First-principles data

| Compound | Space group | Case | Method | Result |
|---|---|---|---|---|
| Al2Se5 | C2/m, no. 12 | P = 1.5 GPa | PET-MAD-S 1.6+D3(BJ) (machine-learned potential) | mean atomic volume 23.5 A^3/atom |
| CrGeAl2 | I4/mmm, no. 139 | P = 5 GPa | PBEsol+DMFT | largest local d moment surviving at long times in the paramagnet 1.607 μ_B; largest unscreened (instantaneous) d-shell local moment 2.419 μ_B |